PH3 on W(110) precovered with 0.5 ML O in threefold hollow sites, (2×1) cell, molecular adsorption, coverage 0.88 nm⁻²; vdW-DF2 (remark: at best metastable, as a reacted form is lower in r2SCAN+rVV10); length of the shortest adsorbate-to-surface P-W bond 2.60 Å